Within r2SCAN+U, Co(VO)2(PO4)2·4H2O (P-1) is found to have an effective mass of holes at an angle of 6° to [1−10] of 24 mₑ and an effective mass of holes at an angle of 7° to [110] of 35 mₑ. Within r²SCAN, Cs3Tl2PuO6 (C2/m, #12) is found to have an effective mass of holes at an angle of 7° to [10−1] of 1.3 mₑ, an effective mass of holes in the b direction of 4.7 mₑ and an effective mass of holes at an angle of 9° to [101] of 4.9 mₑ. Na4ZnP6O18·6H2O (P-1, #2) was studied in r²SCAN, where its hole effective mass at 5° from the a axis equals 14 mₑ. Li4PmTm3Se8 (R-3m, #166) was studied in r²SCAN, where its m* of holes parallel to the (001) plane equals 1.8 mₑ and its hole effective mass along c equals 0.36 mₑ. AgAlSi3O8 (P-1, #2) was studied in r²SCAN, where its hole effective mass at 8° from the a axis equals 8.8 mₑ and its effective mass of holes at an angle of 18° to [011] equals 41 mₑ. Ba2MgIn2As4 (C2/m, #12) was studied in r2SCAN+rVV10, where its mh* (2° from c) equals 0.20 mₑ, its effective mass of holes in the b direction equals 3.6 mₑ and its mh* (2° from a*) equals 6.6 mₑ. Within r²SCAN, LiSr2TcO6 (P2_1/c, #14) is found to have a hole effective mass at 6° from the a axis of 3.2 mₑ, an effective mass of holes in the b direction of 3.4 mₑ and a hole effective mass at 6° from the c* axis of 3.6 mₑ. RbSrTaO4 (P2_1/m, #11) was studied in r²SCAN, where its effective mass of holes in the b direction equals 1.9 mₑ. Within r2SCAN+rVV10, C16H16N2OS (P-1, #2) is found to have a mh* (8° from a*) of 7.9 mₑ and a hole mass mh at 8° off the b-axis of 22 mₑ. Within r²SCAN, B4C (Cm) is found to have a mh* (13° from a*) of 0.37 mₑ, an effective mass of holes in the b direction of 0.59 mₑ and a mh* (13° from c) of 1.3 mₑ. C6H24Ba2N2NiO24 (P-1, #2) was studied in r2SCAN+U+rVV10, where its effective mass of holes at an angle of 20° to [101] equals 7.1 mₑ and its effective mass of holes at an angle of 3° to [10−1] equals 20 mₑ. SrSc2Se4 (P2/m, #10) was studied in r2SCAN+rVV10, where its hole mass along the a-axis equals 0.24 mₑ, its effective mass of holes in the b direction equals 0.63 mₑ and its effective hole mass along the ab-plane normal equals 2.8 mₑ. FeAs4 (C222_1, #20) was studied in r²SCAN, where its hole mass along the a-axis equals 0.91 mₑ, its hole effective mass along c equals 1.4 mₑ and its effective mass of holes in the b direction equals 4.1 mₑ. NaZnAsS3 (P2_1/m, #11) was studied in r2SCAN+rVV10, where its effective mass of holes in the b direction equals 0.48 mₑ, its hole effective mass at 6° from the c* axis equals 1.5 mₑ and its hole effective mass at 6° from the a axis equals 10 mₑ. Bi3ScSe6 (P2_1/m, #11) was studied in r2SCAN+rVV10, where its hole effective mass at 6° from the c* axis equals 0.58 mₑ, its effective mass of holes in the b direction equals 1.2 mₑ and its hole effective mass at 6° from the a axis equals 1.6 mₑ. Ba2ScWO6 (C2/m, #12) was studied in r2SCAN+U, where its effective mass of holes in the b direction equals 0.81 mₑ and its mh* (13° from c) equals 31 mₑ.